Zn3AuNi (010) in No. 11 (7.3 Å film) was studied in HSE06, where its calculated band gap Eg equals 0.00 eV.
ScZrP2 in P4/mmm was studied in r2SCAN, where its lattice parameter a equals 3.751 Å, its length of lattice vector c equals 5.283 Å, its volumetric mass density equals 4.427 g/cm^3, its mean nearest-neighbor separation equals 2.641 Å and its minimum distance between any two atoms equals 2.641 Å.
Within PBEsol, P substituting for As in Na2RaAs2 in I4/mmm (1 in 18) is found to have a near-Fermi-level density of states (DOS, window half-width ≈ 0.4 eV) of 0.261 states/eV per atom.
A two-dimensional crystal of HBiSe2O6 in No. 9 (1 layer) was studied in HSEsol+SOC, where its CBM depth below vacuum equals 2.76 eV.
chalcopyrite zinc silicon phosphide was studied in GW (G0W0 from PBEsol), where its calculated largest gap near EF equals 1.808 eV and its calculated gap between the highest occupied and lowest unoccupied levels equals 1.808 eV. When ZnSiP2 (I-42d) is measured, the band gap is 2.07 eV (chalcopyrite).
Within HISS, a neutral carbon monovacancy in GaTi3C in No. 65 (30-atom cell) is found to have a near-Fermi-level density of states (DOS, window half-width ≈ 0.4 eV) of 0.489 states/eV per atom.
BaSbAs (010) in No. 11 (8.5 Å film) was studied in HSE06, where its calculated band gap Eg equals 0.00 eV.
Scandium replacing indium in delafossite silver indium oxide in No. 166 (1 in 7) was studied in PBEsol, where its energy of substitution equals -4.73 eV.
Neutral lithium in an interstitial position in PtCa6O8 in No. 225 (30-atom cell) was studied in WC, where its net spin magnetisation per cell equals 1 μB and its highest spin moment of any atom equals 0.365 μB.
ordered Ga0.5Al0.5Sb (110) in No. 122 (4.3 Å film) was studied in r2SCAN, where its CBM depth below vacuum equals 3.73 eV.
SnNa2Cl4 in No. 65 was studied in HSE06, where its calculated band gap Eg equals 3.79 eV.
Within PBEsol, Co3NiAg2Al15 in Cm is found to have a calculated band gap Eg of 0.00 eV.
Within r²SCAN+D3(BJ), Mg4AlGa3S10 in Cm is found to have a volumetric mass density of 3.059 g/cm^3, a mean nearest-neighbor separation of 2.328 Å, a lattice parameter a of 30.98 Å, a unit-cell parameter b of 3.679 Å, a length of lattice vector c of 6.363 Å and a lattice angle β of the conventional cell of 101.8 °.
Within WC, carbon replacing phosphorus (9-fold site) in IrTiP in No. 157 (1 in 9) (remark: doubtful: it includes the strain energy of another functional's geometry) is found to have an energy of substitution of 3.00 eV.
Gallium replacing zinc in ordered Hg0.5Zn0.5Te in No. 186 (1 in 8) was studied in HSE06 (remark: doubtful), where its net spin magnetisation per cell equals 0.000 μB and its highest spin moment of any atom equals 0.000 μB.
Within PBEsol, AuCs2H5 (100) in No. 107 (9.3 Å film) is found to have an E_vac − E_VBM of 3.11 eV.
The (101) surface of CdO in I4/m (10.4 Å film) was studied in HSE06, where its CBM depth below vacuum equals 4.32 eV.
Within Stillinger-Weber (force field), CdHg2SSe2 in Cmc21 is found to have a cell volume per atom of 27.0 Å³/atom.
Within HSE06, In2Pt (101) in No. 140 (6.4 Å film) is found to have a calculated band gap Eg of 0.00 eV.
NiCo2Ti2Si4 in No. 164 was studied in r2SCAN, where its near-Fermi-level density of states (DOS, window half-width ≈ 0.2 eV) equals 0.479 states/eV per atom.
Sb substituting for Sn in HfSnS4 in C2/m (1 in 6) was studied in rVV10, where its energy of substitution equals 0.53 eV.
Within r²SCAN+rVV10, Zn3BeSe4 (11-20) in No. 160 (3.9 Å film) is found to have an E_vac − E_VBM of 6.20 eV.
CdBeSe2 (100) in No. 33 (6.7 Å film) was studied in r2SCAN, where its γ_surf equals 0.37 J/m^2.
HgAu3LiHf in No. 8 was studied in HISS, where its calculated band gap Eg equals 0.00 eV.